Q: What does RPBE-D3//r2SCAN+rVV10 give for B2H6 precursor or reactant on a dried a-SiO2 film surface with strained, exposed Si and 1.4 free OH/nm² (adsorbed without dissociation, 0.69/nm²) (remark: the same calculation in r2SCAN+rVV10 missed its lab check; one small patch, and a learned potential made the glass; the surface is metastable, as it has a lower form)?
A: The energy of adsorption, negative when adsorption is favorable is -0.40 eV.